DFT results

At the r2SCAN level, Mg2Cr5C3 (R3m) shows an energy of formation of 0.07 eV per atom.

According to r2SCAN, CuLi3Mn4P4 (Pccm, no. 49) has an energy of formation of -0.66 eV per atom.

At the r²SCAN+rVV10 level, FeN6P3 (P6_3mc, no. 186) shows an energy of formation of -0.38 eV per atom.

According to r²SCAN+rVV10, CoCu9O5 (P2/c, no. 13) has an energy of formation of -0.46 eV per atom.

At the r2SCAN level, MoN4Ti2 (Pnnm, no. 58) shows an energy of formation of -1.28 eV per atom.

According to r²SCAN+U, CuGeNiO4 (Imma, no. 74) has an energy of formation of -1.40 eV per atom.

At the r2SCAN level, Na8O6Ti (I-4, no. 82) shows an energy of formation of -1.84 eV per atom.

At the r²SCAN+rVV10 level, As3InPd3 (Cmc2_1, no. 36) shows an energy of formation of -0.37 eV per atom.